Calculated properties

crystal; case; method; remark; Φ_bare [eV]
pristine Ti(0001); ordered monolayer of the thiol C4H10S (R-SH → RS* + ½ H2, R = butyl), surface density 4.49 molecules per nm², 1 in each cell; rev-vdW-DF2; "not checked against measurements; r2SCAN+rVV10's magnetism here may be an artefact"; 4.58